First-principles data

ordered Sr0.25Ca0.75S (#123), -0.75% uniaxial strain along [110]
functional: r²SCAN+D3(BJ)
static dielectric constant: 10.9

Cd2MgSTe2 (#8)
functional: r2SCAN
bulk elastic modulus: 45 GPa

MgZrF6 (magnesium hexafluorozirconate) (#225)
functional: PBEsol
lowest q = 0 optical phonon frequency ν_opt (minus sign if imaginary): 30.03 cm-1

SrRuP (P4/nmm)
functional: SCAN
DOS within ~0.2 eV of EF: 0.517 states/eV per atom

indium germanide In3Ge (#139)
functional: LDA
atomic volume: 22.9 Å^3/atom

intermetallic Mg4La (#87)
functional: PBEsol
lowest q = 0 optical phonon frequency ν_opt (minus sign if imaginary): 81.60 cm-1
phonon resistivity ρph perpendicular to c at T = 300 K: 51.65 micro-ohm cm
c-axis resistivity due to electron-phonon scattering at 300 K: 39.61 micro-ohm cm
electron-phonon coupling strength λ: 0.398
electron mean free path at 300 K: 5.418 nm

intermetallic HfCoZn (#63), +0.75% uniaxial strain along [100]
functional: PBEsol
remark: without LO-TO splitting
highest Γ-point phonon frequency: 266 cm-1

trigonal barium disilicide, -1.5% biaxial strain in the (0001) plane
functional: PET-OMAD-S (machine-learned potential)
E_strained − E_unstrained: 3.744 meV/atom
average of the two in-plane principal stresses (tension taken as positive): -1.593 GPa

rubidium yttrium iodide Rb3YI6 (#148)
functional: HSE03
bulk elastic modulus: 9 GPa

zirconium scandium gallium phosphide Zr6ScGa2P3 (#12)
functional: BEEF-vdW
atomic volume: 20.5 Å^3/atom

rhodium antimonide Rh2Sb (#225)
functional: LDA
heat of formation: -0.28 eV atom⁻¹

Y2LiSi2 (P4/mbm)
functional: LDA (VWN)
DOS within ~0.2 eV of EF: 0.579 states/eV per atom

intermetallic Mg4PdIn (#97)
functional: HSE06
atomic volume: 21.1 Å^3/atom

sodium beryllium phosphide NaBeP (#187)
functional: PET-OMAD-S (machine-learned potential)
heat of formation: -0.43 eV atom⁻¹

intermetallic Zr2Pt2GaBi (#122)
functional: HSE06
calculated minimum vertical band gap: 1.252 eV

Ga2In2As3Sb (#160)
functional: PET-OMAD-S (machine-learned potential)
elastic constant C44: 23.78 GPa
νH: 0.283
calculated Vickers hardness (empirical relation): 4.087 GPa
polycrystalline P-wave velocity: 4.027 km s⁻¹
vt (polycrystal): 2.217 km s⁻¹
Debye temperature (elastic): 245.3 K